Computed values

DFT-PBEsol run on NaAs (P212121) finished: volume per atom = 24 A^3/atom
rigid-ion Morse (force field) run on SnTiO4 (Pmmm) finished: volume per atom = 11 A^3/atom
DFT-PBEsol run on FeCoPt (Imm2) finished: volume per atom = 12 A^3/atom
DFT-PBEsol run on Ga3PAsSb (P3m1) finished: volume per atom = 24 A^3/atom
MACE-MPA-0 (machine-learned potential) run on InGaPSb (R3m) finished: volume per atom = 29 A^3/atom
DFT-PBE run on MgTiN2 (Pnma) finished: volume per atom = 12 A^3/atom
DFT-PBEsol run on Ga2Al3P4As (R3m) finished: volume per atom = 21 A^3/atom
SevenNet-0 (machine-learned potential) run on tavorite FeSO4F (C2/c) (remark: not the ground state) finished: volume per atom = 12 A^3/atom
rigid-ion Morse (force field) run on ordered Si0.5Ge0.5O2 (P21/c) finished: volume per atom = 9 A^3/atom
PET-OMat-S (machine-learned potential) run on K4Li2AsP (Amm2) finished: volume per atom = 30 A^3/atom
PBEsol+D3(BJ) run on MgCd3Hg2Zn2Te8 (C2) finished: volume per atom = 31 A^3/atom
DFT-PBEsol run on Ni3RuSi8 (Pm-3m) finished: volume per atom = 13 A^3/atom
rVV10 run on Cd2AsPSe6 (R3) finished: volume per atom = 26 A^3/atom
DFT-PBE run on NbTa2O6 (P-3m1) finished: volume per atom = 10 A^3/atom
MACE-MPA-0 (machine-learned potential) run on Hf2TiSnO8 (P2) finished: volume per atom = 14 A^3/atom
PET-MAD-S 1.6 (machine-learned potential) run on Ag2PdSn (Pmn21) finished: volume per atom = 18 A^3/atom
PBE+D3(BJ) run on ZrSeTe (P3m1) finished: volume per atom = 26 A^3/atom
PET-MAD-S 1.6 (machine-learned potential) run on SrZrGaSb (Amm2) finished: volume per atom = 27 A^3/atom
PET-OMAD-S+D3(BJ) (machine-learned potential) run on 1T-HfS2 (P-3m1) finished: volume per atom = 20 A^3/atom
DFT-PBEsol run on ordered Cd0.2Zn0.8S (R3m) finished: volume per atom = 20 A^3/atom
DFT-PBE run on In3Al3P3SbAs2 (P31m) finished: volume per atom = 26 A^3/atom
MACE-MPA-0 (machine-learned potential) run on Ni4SiGeO8 (F-43m) finished: volume per atom = 10 A^3/atom
DFT-PBEsol run on TiNbGe4 (F222) finished: volume per atom = 16 A^3/atom
PBE+D3(BJ) run on ordered Ga0.5Al0.5N (Pmn21) finished: volume per atom = 11 A^3/atom